According to PET-OMat-S+D3(BJ) (machine-learned potential), a Si-for-Ga substitution (Si_Ga) in gallium aluminum oxide (GaAl3O6) (R3, rhombohedral) (substitution level 1/4) has a substitutional energy of -0.5 eV.

According to r2SCAN, a Ti-for-Nb substitution (Ti_Nb) in tantalum niobium carbide (TaNb2C3) (P-3m1, trigonal) (substitution level 1/8) has a substitutional energy of -0.9 eV.

According to PBE, Te substituting for P in Ga2SbP (P-4m2) (1 in 8) (remark: doubtful: it includes the strain energy of another functional's geometry) has a substitutional energy of 0.4 eV.

At the PBE level, a Ga-for-Si substitution (Ga_Si) (next to 2 Ge and 2 Si) in SiGe (I-4m2, tetragonal) (substitution level 1/15) (remark: doubtful: it includes the strain energy of another functional's geometry) shows a substitutional energy of 0.4 eV.

According to PET-OMat-S+D3(BJ) (machine-learned potential), an As-for-S substitution (As_S) in GaCuSTe (I212121, orthorhombic) (substitution level 1/8) has a substitutional energy of 1.2 eV.

According to PBEsol, a Ga-for-Si substitution (Ga_Si) (site 2 of 2) in NiSi3P4 (Fmm2, orthorhombic) (+0.75% (110) epitaxial strain, dopant fraction 1/12) has a substitutional energy of -0.1 eV.

At the PBEsol level, a Cl-for-O substitution (Cl_O) (next to 2 Fe and 1 Nb) in FeNbO4 (iron orthoniobate) (Cmmm, orthorhombic) (+2% biaxial strain in the (001) plane ({001} in the parent tetragonal cell), 1/16 doping) (remark: not the ground state) shows a substitutional energy of 1.7 eV.

According to PBEsol, an Ag-for-Pd substitution (Ag_Pd) in palladium nickel gallium arsenide (PdNiGaAs) (Pmn21, orthorhombic) (substitution level 1/8) has a substitutional energy of 1.4 eV.

According to LDA, a Ni-for-Ga substitution (Ni_Ga) in cadmium zinc gallium oxide (CdZnGa4O8) (F-43m, cubic) (substitution level 1/8) (remark: doubtful: it includes the strain energy of another functional's geometry) has a substitutional energy of 3.1 eV.

According to PBE, a Si-for-Ga substitution (Si_Ga) (next to 1 In and 3 Se) in Ga2In2SSe3 (P3m1, trigonal) (+1% biaxial strain in the (0001) plane (indexed on the ordered cell), 1 in 8) (remark: doubtful: it includes the strain energy of another functional's geometry) has a substitutional energy of 1.6 eV.

At the PET-OMat-S (machine-learned potential) level, a P-for-Se substitution (P_Se) in MoNbS2Se2 (P-6m2, hexagonal) (substitution level 1/8) (remark: doubtful: it includes the strain energy of another functional's geometry) shows a substitutional energy of 1.2 eV.

At the rev-vdW-DF2 level, a Se-for-S substitution (Se_S) (site 4 of 6) in palladium titanium molybdenum sulfide (PdTiMoS6) (Cm, monoclinic) (substitution level 1/18) (remark: doubtful: it includes the strain energy of another functional's geometry) shows a substitutional energy of 0.4 eV.

At the PBEsol level, an In-for-Ge substitution (In_Ge) in rutile germanium oxide (substitution level 1/8) shows a substitutional energy of 2.9 eV.

According to PET-MAD-S 1.6 (machine-learned potential), a Na-for-Ca substitution (Na_Ca) (next to 1 Bi, 8 Ca and 4 In) in Ca-In-Bi compound Ca4InBi (P4mm, tetragonal) (substitution level 1/16) has a substitutional energy of 0.7 eV.

At the PET-MAD-S 1.6 (machine-learned potential) level, a Ba-for-Sr substitution (Ba_Sr) in beta-strontium disilicide (substitution level 1/10) shows a substitutional energy of 0.1 eV.

According to PET-OMat-S (machine-learned potential), a Ge-for-Ga substitution (Ge_Ga) in Ir-In-Ga compound Ir4In5Ga3 (P-43m, cubic) (substitution level 1/6) has a substitutional energy of 0.2 eV.

At the r2SCAN level, a P-for-Sb substitution (P_Sb) in Al4SbAs3 (P-43m, cubic) (substitution level 1/4) shows a substitutional energy of -1.2 eV.

At the PET-OMat-S (machine-learned potential) level, a Pd-for-Cu substitution (Pd_Cu) in Ag-Cu-Al compound AgCuAl6 (Pmmm, orthorhombic) (substitution level 1/4) shows a substitutional energy of -1.3 eV.

At the PBE level, an As-for-Ge substitution (As_Ge) in Si2CGe (R3m, rhombohedral) (substitution level 1/7) shows a substitutional energy of -0.1 eV.

At the PET-OMat-S (machine-learned potential) level, an As-for-Si substitution (As_Si) in WGeSi (P4/nmm, tetragonal) (substitution level 1/8) shows a substitutional energy of 1.0 eV.

At the revPBE level, a P-for-Ge substitution (P_Ge) (site 1 of 7) in Ge7Si3 (Cm, monoclinic) (substitution level 1/21) (remark: doubtful: it includes the strain energy of another functional's geometry) shows a substitutional energy of 0.5 eV.

According to r2SCAN, a P-for-S substitution (P_S) (site 1 of 4) in Zn3Cd3S4Se2 (P3m1, trigonal) (substitution level 1/12) (remark: doubtful: it includes the strain energy of another functional's geometry) has a substitutional energy of 2.6 eV.

At the PET-OMat-S (machine-learned potential) level, a Ga-for-Mn substitution (Ga_Mn) in manganese aluminum telluride (MnAl2Te4) (Fmm2, orthorhombic) (substitution level 1/4) shows a substitutional energy of -0.2 eV.

According to WC, an Y-for-Sr substitution (Y_Sr) in Sr-Al compound SrAl4 (I4/mmm, tetragonal) (substitution level 1/5) (remark: doubtful: it includes the strain energy of another functional's geometry) has a substitutional energy of 0.2 eV.